r²SCAN gives Rb₂TiV₂O₈ (P4bm) an elastic shear modulus of 19 GPa and a modulus of elasticity of 49 GPa.
r²SCAN+rVV10 gives Ta₂V₃Mn (R-3m) an elastic shear modulus of 102 GPa and a modulus of elasticity of 267 GPa.
r²SCAN+U gives MnReF₆ (R-3) an elastic shear modulus of 18 GPa and a modulus of elasticity of 41 GPa.
r²SCAN predicts that La₂PtCu₃ (Fmmm) has an elastic shear modulus of 14 GPa and a modulus of elasticity of 40 GPa.
r²SCAN predicts that Co₄ZnGa₁₁ (P2/m) has an elastic shear modulus of 67 GPa and a modulus of elasticity of 168 GPa.
r²SCAN predicts that Sc₅TaC₄ (C2/m) has an elastic shear modulus of 99 GPa and a modulus of elasticity of 238 GPa.
r²SCAN predicts that MnCoGa (P-3m1) has an elastic shear modulus of 65 GPa and a modulus of elasticity of 168 GPa.
r²SCAN predicts that GdPd₂Al₃ (P6/mmm) has an elastic shear modulus of 68 GPa and a modulus of elasticity of 172 GPa.
GGA-PBEsol predicts that La₄Cu (I4/m) has an elastic shear modulus of 17 GPa and a modulus of elasticity of 43 GPa.
r²SCAN gives PbDy₂Te₄ (P2/m) an elastic shear modulus of 23 GPa and a modulus of elasticity of 57 GPa.
r²SCAN gives CsCu5Se3 (Pmma) an elastic shear modulus of 13 GPa and a modulus of elasticity of 34 GPa.
r²SCAN gives NbNi₅Cu₂ (I4/mmm) an elastic shear modulus of 85 GPa and a modulus of elasticity of 225 GPa.